formula	symmetry	case	theory	result
(110)-oriented ErTl surface	Pm3̄m, No. 221	5.3 Å film	DFT (PBEsol)	net spin moment 1.2 μB/atom
(001)-oriented Mg₂Au₉ surface	C2/m, No. 12	12.4 Å film	HSE06 hybrid DFT	calculated energy gap 0.0 eV